Simulation summary

SiH2I2* dissociation to SiH2I* and I* on Mo/Si-terminated t-MoSi2(110) was studied in optB88-vdW//rev-vdW-DF2 (remark: the same calculation in rev-vdW-DF2 missed its lab check; it probably has a faster way to split; further bonds break past the saddle), where its activation barrier from the adsorbed reactant equals 0.17 eV and its energy of the transition state relative to the gas-phase reactant equals -2.54 eV.